Calculated properties

DFT-r2SCAN gives tetragonal SnCuO2 (P4mm) a calculated band gap of 0.00 eV.

HSE06@PBE gives a 2D sheet of monoclinic WMo2S6 (Cm) (2L) a calculated band gap of 1.82 eV.

DFT-HSE06 gives an alpha-thorium orthosilicate(110) slab (slab thickness = 10.1 Å) a calculated band gap of 5.81 eV.

PBEsol+D3(BJ) predicts that monoclinic In2Al2BAs5 (Cm) has a calculated band gap of 0.35 eV.

HSE03 predicts that a 2D sheet of 1T-tin(IV) sulfide (4L) has a calculated band gap of 2.05 eV. Measurements on SnS2 (P-3m1) find a band gap of 2.27 eV (monolayer).

DFT-PBEsol predicts that a monoclinic ordered PtGe0.5Si0.5(001) slab (P2_1) (slab thickness = 16.3 Å) has a calculated band gap of 0.00 eV.

DFT (LDA) predicts that tetragonal CdAlGaTe4 (I-4) has a calculated band gap of 1.25 eV.

DFT-PBEsol gives In2HfSiO7 (Cm) a calculated band gap of 2.72 eV.

DFT-PBEsol gives an orthorhombic RuIrGe2(010) slab (Pmn2_1) (slab thickness = 11.8 Å) a calculated band gap of 0.00 eV.

DFT-r2SCAN predicts that orthorhombic ordered Na0.5Li0.5C (Imm2) has a calculated band gap of 3.79 eV.

rSCAN predicts that hexagonal Zr6CoAlGa (P-6) has a calculated band gap of 0.00 eV.

HSE06@PBE predicts that a tetragonal ordered TlAl0.5In0.5Se2(100) slab (I-42m) (slab thickness = 4.0 Å) has a calculated band gap of 1.67 eV.